First-principles data

Compound; Symmetry; Case; Method; Remark; Result; observed
monoclinic Au₂CdSiS₃Se; Cm; -; evGW0@r²SCAN; -; "calculated minimum direct band gap 1.821 eV; median energy of optical transitions 5.785 eV"; -
orthorhombic CsO₂Cl; Cmcm; -; r²SCAN0; -; calculated bandgap 5.31 eV; -
tetragonal CoCuAl₃; I4mm; at the lattice parameters of RuCuAl₃; WC; -; "DOS within ~0.2 eV of E_F 0.518 states/eV per atom; spin polarisation near the Fermi level -38.58 %; maximum spin magnetic moment on a single atom 0.330 μB"; -
double perovskite Ba2NiMoO6; Fm-3m; -; r²SCAN+rVV10; -; formation energy from the elements -2.59 eV/atom; -
hexagonal Mo₄AuGeC₂; P6̄m2; -; r2SCAN; -; V/N 13.6 Å3/atom; -
orthorhombic CoAg₂Ni₆Cu₆; Fmm2; -; EAM (force field); -; V/N 12.3 Å3/atom; -
Rh2Pt7; Fmmm; -; SCAN+rVV10; doubtful: it includes the strain energy of another functional's geometry; formation energy from the elements -0.03 eV/atom; -
O1-NiO₂; P3̄m1; uniaxially strained by +1.5% along [0001]; LAK; -; effective mass of electrons 0.90 m0; -
MAX-phase Nb₂GaC; -; +1% uniaxial deformation along [0001], cell otherwise fixed; HISS+SOC; -; "DOS within ~0.2 eV of E_F 0.327 states/eV per atom; elastic strain energy 1.401 meV/atom; tension-positive uniaxial stress 3.250 GPa"; -
orthorhombic Ba₃ZnO₄; Amm2; -; PBEsol; -; formation energy from the elements -2.19 eV/atom; -
monoclinic CI₃F₃Ge; C2/m; -; SOGGA11; doubtful; harmonic average of the effective mass of holes over crystal directions 2.254 m0; -
triclinic Zn₂In₂GaGe; P1̄; P1̄ atomic arrangement with 67% mixed pairs; r2SCAN; -; V/N 19.9 Å3/atom; -
trigonal HgMnTe₂; P3m1; -; vdW-DF2; not the ground state; formation energy from the elements -0.05 eV/atom; -
cubic Mn₃Ge; Pm3̄m; -; r2SCAN; -; net magnetization 2.33 μ_B/atom; Mn3Ge (D0_22, I4/mmm): saturation moment per atom 0.23 μB (298 K, composition Mn3.4Ge)
triclinic C₄H₄AlI₃N₂; P1̄; at the lattice parameters of C₄H₄GaI₃N₂; rVV10; doubtful; harmonic average of the effective mass of holes over crystal directions 1.611 m0; -
LaIrSi2; Cmcm; -; optB88-vdW; doubtful: it includes the strain energy of another functional's geometry; formation energy from the elements -0.91 eV/atom; -